Simulation summary

formula  symmetry  case  expt.  method  energy of formation [eV per atom]
YMo<sub>4</sub>N<sub>5</sub>  Pbcm  -  -  DFT (r2SCAN)  -0.85
MnCuGe  F-43m  -  -  DFT (r2SCAN)  0.00
Bi2IrSe5  C2/m  -  -  r2SCAN+rVV10  -0.34
TiAsO<sub>3</sub>  C2  -  -  r2SCAN+U+rVV10  -2.36
Sr<sub>2</sub>GeO<sub>4</sub>  P2<sub>1</sub>/c  -  -  DFT (r2SCAN)  -2.75
TiMo3Sn2  P3m1  -  -  DFT (r2SCAN)  -0.04
La<sub>2</sub>MnIrN<sub>4</sub>  P3<sub>1</sub>21  -  -  DFT (r2SCAN)  -0.97
LaMnC  P4/nmm  -  -  r2SCAN+rVV10  -0.18
Sc<sub>2</sub>MoN<sub>4</sub>  Fd-3m  -  -  DFT (r2SCAN)  -1.32
Nb<sub>2</sub>SiO<sub>7</sub>  Cmcm  spin polarisation off  -  r2SCAN+rVV10  -2.88
CrSi<sub>3</sub>  P2<sub>1</sub>/m  -  -  DFT (r2SCAN)  -0.06
Cu<sub>5</sub>InO<sub>4</sub>  P-1  -  -  DFT (r2SCAN)  -0.76
CaCr<sub>6</sub>Sn  Cmcm  -  -  DFT (r2SCAN)  -0.09
TiP3N6  C2  -  -  r2SCAN+rVV10  -0.71
Zn<sub>2</sub>TiTe<sub>4</sub>  Cm  -  -  r2SCAN+rVV10  -0.62
Ti<sub>3</sub>MoMn<sub>6</sub>Al<sub>2</sub>  P3m1  -  -  DFT (r2SCAN)  -0.17
CuMgCoO<sub>3</sub>  P4/nmm  -  -  r2SCAN+U  -1.64
VO(NO<sub>3</sub>)<sub>2</sub>  I4/mcm  -  -  r2SCAN+U+rVV10  -0.86
tetragonal Fe<sub>2</sub>B  I4/mcm  -  formation enthalpy -71.13 kJ/mol (298 K)  DFT (r2SCAN)  -0.24
YCo2NiZn2  Cmmm  -  -  DFT (r2SCAN)  -0.18
Pa  Pm-3n  -  -  DFT (r2SCAN)  0.06
MgSO<sub>3</sub>·5H<sub>2</sub>O  P1  -  -  DFT (r2SCAN)  -1.28
LiBiS<sub>2</sub>  P-3m1  -  -  r2SCAN+rVV10  -0.82
V<sub>6</sub>Fe<sub>3</sub>B  Cmcm  -  -  DFT (r2SCAN)  -0.25